First-principles data

At the r²SCAN+U level, Mn4Li3O8 (P2) shows an average volume per atom of 9.4 Å³/atom. According to r²SCAN+rVV10, AuCs2SbCl6 (Fm-3m) has an average volume per atom of 29.8 Å³/atom.